Calculated properties

YNiZn₃(001) surface (space group P2₁/m), thickness t = 13.0 Å
functional: vdW-DF
remark: doubtful: it includes the strain energy of another functional's geometry
surface energy: 1.43 J/m2

YScIn₂N₄(110) surface (space group P4mm), thickness t = 9.4 Å
functional: LDA
remark: doubtful: it includes the strain energy of another functional's geometry
surface energy: 1.10 J/m2

W3Mo2Ge2Si8 (space group C2/m), (110) surface, 7.8 Å film
functional: r²SCAN
surface energy: 2.40 J/m2

PdCu₅(100) surface (space group Cmmm), thickness t = 3.7 Å
functional: optB88-vdW
remark: doubtful: it includes the strain energy of another functional's geometry
surface energy: 1.88 J/m2

Mg₂CdS₂Se(010) surface (space group Cmc2₁), thickness t = 10.7 Å
functional: HISS
remark: doubtful: it includes the strain energy of another functional's geometry
surface energy: 0.51 J/m2

IrCo₇Ni₂(110) surface (space group C2/m), thickness t = 9.8 Å
functional: PBEsol
surface energy: 2.97 J/m2

ordered Mg₀.₂Cd₀.₄Zn₀.₄S(010) surface (space group Cm), thickness t = 5.9 Å
functional: HISS+SOC
remark: doubtful: it includes the strain energy of another functional's geometry
surface energy: 0.54 J/m2

ZrTa₂Nb₃(110) surface (space group P4/mmm), thickness t = 9.3 Å
functional: PET-OMAD-S (machine-learned potential)
surface energy: 2.01 J/m2